Computed values

CaAuAs (space group P31m) by DFT-PBEsol => density of states within about 0.4 eV of the Fermi energy 0.139 states/eV per atom
ScCoBN (space group P4/nmm), (100) surface, 6.6 Å film by hybrid DFT (HSE06) => density of states within about 0.2 eV of the Fermi energy 0.212 states/eV per atom
triclinic BiTaO4, Bi-site Hf (Hf_Bi) (site 2 of 2), 1-in-4 replacement by r2SCAN-L (remark: doubtful: it includes the strain energy of another functional's geometry) => ΔE_sub -4.21 eV
BaAl2S2Se2 (space group Cccm), O substituting for S, 1 in 8 by hybrid DFT (HSE06) => ΔE_sub -1.86 eV
NiCu (space group P63/mmc), (10-10) surface, 4.3 Å film by PBEsol+DMFT => long-time d-shell moment in the paramagnet (maximum over sites) 0.504 μ_B, largest instantaneous d-shell magnetic moment 1.007 μ_B, effective mass enhancement 2.657
HgZn5Te6 (space group R3), Te-site Sb (Sb_Te) (site 2 of 4), 1-in-12 replacement by DFT-PBEsol => ΔE_sub 1.38 eV
WTe2 (space group P-6m2), sheet, 3 layers by LDA+SOC => electron affinity χ 3.97 eV
LaScO3 (space group P-6m2), (11-20) slab, t_film = 14.8 Å by DFT (LDA) (remark: doubtful: it includes the strain energy of another functional's geometry) => specific surface energy 1.76 J/m2